Q: What does GGA-PBEsol give for BaMoF6 (space group R-3m) (remark: without LO-TO splitting)?
A: The top zone-centre optical mode is 607 cm-1.